G0W0@ωB97X-D3(BJ)//ωB97X-D3(BJ) gives gaseous HOI (name: hypoiodous acid) (remark: not checked against measurements) an E_B of occupied level 6 (numbered from the HOMO, degenerate levels grouped) of 22.0 eV and an E_B of occupied level 7 (numbered from the HOMO, degenerate levels grouped) of 31.6 eV.
G0W0@ωB97X-D3(BJ)//ωB97X-D3(BJ) gives gaseous BH2(NH2) (name: aminoborane) (remark: not checked against measurements) an E_B of occupied level 6 (numbered from the HOMO, degenerate levels grouped) of 27.8 eV.